Crystal & Symmetry & Case & Theory & Result & lab value \\
\hline
HgSeS$_3$ & P3$_1$, no. 144 & - & HSE06 hybrid DFT & calculated least direct gap 2.41 eV; calculated band gap with spin-orbit coupling 2.37 eV & - \\
iron scandium oxide (Fe$_3$ScO$_6$) & C2/c, no. 15 & - & r2SCANh & largest atomic moment 3.93 μB; magnetisation 0.00 T; lead of parallel spins over the best other order -245 meV per magnetic atom & - \\
magnesium zinc selenide (MgZn$_3$Se$_4$) & Pmn2$_1$, no. 31 & (110) surface & r2SCAN meta-GGA & surface energy 0.37 J/m² & - \\
nickel zirconium oxide (NiZr$_2$O$_5$) & P$\bar{1}$, no. 2 & - & r2SCAN+U & net moment 0.00 μB per atom & - \\
barium carbide (BaC$_2$) & I$\bar{4}$m2, no. 119 & - & r2SCAN meta-GGA & energy of formation 0.13 eV per atom & BaC2 (I4/mmm): formation enthalpy -74.9 kJ/mol (298.15 K) \\
AlB2-type TiB2 & P6/mmm & - & the RPA on the bulk modulus (on r2SCAN's orbitals) & bulk modulus by the RPA 252 GPa & bulk modulus 256 GPa (hexagonal, from single-crystal elastic constants) \\
FeCoZnCuS$_4$ & P$\bar{4}$m2, no. 115 & - & r2SCAN+rVV10 & largest atomic moment 2.91 μB; magnetisation 0.00 T; size of the spin polarisation at Fermi level 0.00 %; lead of parallel spins over the best other order -334 meV per magnetic atom & - \\
NiHf2O6 & P2/c & - & r2SCAN+U & volume 10.4 Å³ per atom & - \\
CrReO4 & C2/m & - & r2SCAN+U & bulk modulus 247 GPa & - \\
Fe-Pd-Al compound FePd$_2$Al$_3$ & P4/mmm, no. 123 & - & r2SCAN meta-GGA & density 7.18 g/cm³; cohesive energy 4.61 eV/atom; states at Fermi level 0.308 per eV per atom & - \\
barium cobalt iron nitride (Ba$_4$CoFeN$_4$) & P2$_1$/m, no. 11 & - & r2SCAN meta-GGA & energy of formation -0.67 eV per atom & - \\
nickel oxide (Ni$_5$O$_6$) & C2/m, no. 12 & - & r2SCAN+DMFT at 600 K, paramagnetic & largest instantaneous local moment along one axis by DMFT 1.88 μB; paramagnet's largest lasting local moment along one axis by DMFT 1.84 μB & - \\